* alpha-quartz silica, (0001) face, 12.7 Å thick film: r²SCAN EA 4.19 eV; vs measured: SiO2 (amorphous): electron affinity 0.9 eV (298 K)
* NaCl-type sodium iodide, (001) face, 12.8 Å thick film: PBE EA 2.32 eV; vs measured: NaI (Fm-3m): electron affinity 1.5 eV
* HfTiO4 (P2/c), (001) surface, 10.1 Å film: r²SCAN EA 3.63 eV
* Ge2SbBiS5 (P3m1), sheet, 1 layer: rev-vdW-DF2 (remark: doubtful) EA 5.24 eV
* HfSnS4 (No. 10), two-dimensional structure, layer count 1: rev-vdW-DF2 EA 6.45 eV
* WMoS2Se2 (No. 6), two-dimensional structure, 2 ML: optB88-vdW EA 4.19 eV
* WSeTe (No. 164), two-dimensional structure, 2 ML: LDA (remark: doubtful) EA 4.76 eV
* ordered Mg0.5Zn0.5O (No. 12), (010) face, 7.5 Å thick film: vdW-DF-cx EA 3.49 eV